{"compound": "isolated slab with 5 metal-atom layers built from bulk ferroelectric Pca21 ZrO2 in the (111) orientation", "system": "c as the polar axis, uptake of 2 H2O per surface in a 46 Å² cell", "method": "PBEsol on r2SCAN+rVV10 geometries", "remark": "the same calculation in r2SCAN+rVV10 missed its lab check; includes the effect of the field from its faces' net charge; it may have no barrier to the lower form; only metastable", "adsorption energy per H2O relative to the bare film (negative if favorable) [eV]": -1.285}
{"compound": "a free-standing (011) film of 8 cation layers cut from polar orthorhombic (Pca21) Hf0.5Zr0.5O2", "system": "polar axis c, Hf and Zr in alternate planes, with 3 HCl taken up on each face per 37 Å² cell", "method": "r2SCAN on r2SCAN+rVV10 geometries", "remark": "not checked against measurements; includes the effect of the field from its faces' net charge; it may have no barrier to the lower form; rough, as the bare film leaves this phase; only metastable", "adsorption energy per HCl relative to the bare film (negative if favorable) [eV]": -1.008}